First-principles data

With r²SCAN+rVV10, we obtain for the ligand transfer O* + BBr3 → O-BBr2* + Br*, which hands Br to a top In atom (originally bonded to 5 O) on clean In$_2$O$_3$(111) slab with the bixbyite structure (cell area 1.78 nm²) (remark: the ligand ends on another atom) a Br-In distance in the product between the atoms that were meant to bond of 4.59 Å and a length of the new B-O bond in the product of 1.33 Å.